CuGaSnS₄ (I-4)
functional: r²SCAN
electronic part of the relative permittivity at the r²SCAN level: 7.04

UBeB₁₂ (F-43m)
functional: time-dependent r²SCAN
TDDFT principal electron energy-loss peak position: 24.7 eV

tetragonal barium peroxide (I4/mmm)
functional: HSE06, of the electrons alone, at long wavelengths
birefringence magnitude: 0.063
refractive index: 1.793
experiment: refractive index = 1.775 (at 589 nm, middle principal value)

SrMgIn₈ (P4/m)
functional: r²SCAN
D_calc: 6.42 g/cm³
E_hull (compound itself excluded from the hull): 67 meV per atom
atomization energy per atom: 2.44 eV/atom
Fermi-level density of states: 0.45 per eV per atom

MgPt2ZnSn2 (P-4m2)
functional: r²SCAN+rVV10, for the best-conducting or the mean polarisation
ħω_p of the lowest plasmon (most conductive polarisation or polarisation average): 15.11 eV

ThOsGe₂ (Cmcm)
functional: r²SCAN
ΔH_f: -0.53 eV/atom

TlLaO₂ (R-3m)
functional: HSE
computed minimum direct band gap: 2.76 eV
D_calc: 8.04 g/cm³
E_hull (compound itself excluded from the hull): 129 meV per atom

Ni2Zn2Al (I4/mmm)
functional: BEEF-vdW
ΔH_f: -0.37 eV/atom